DFT results

At the a model fitted to full electron-phonon transport (PBEsol, on bands fitted to HSE06's) level, RbInO$_{2}$ in P6$_{3}$/mmc (carriers: electrons) shows a peak directionally averaged thermoelectric power factor for electrons, predicted by a model fit to full matrix elements of 2.9 μW/(cm K²).
According to a model fitted to full electron-phonon transport (PBEsol, on bands fitted to HSE06's, with spin-orbit coupling), Pb$_{2}$TeI$_{2}$ in P-3m1 (carriers: electrons) has a peak directionally averaged thermoelectric power factor for electrons, predicted by a model fit to full matrix elements of 6.1 μW/(cm K²).